DFT results

HSE06 predicts that amorphous indium tin oxide (In:Sn = 9:1 in atomic ratio) with interstitial hydrogen (remark: a learned potential made the glass; probably too shallow; leaves out levels buried in the valence band) has a standard deviation among sites of the filled Kohn-Sham level of hydrogen, charge state -1 of 0.22 eV. HSE06 gives interstitial H in amorphous Ga-Sn-Zn oxide (Ga:Sn:Zn = 1:2:4) (remark: a learned potential made the glass; probably too shallow; leaves out levels buried in the valence band) a standard deviation among sites of the filled Kohn-Sham level of hydrogen, charge state -1 of 0.33 eV.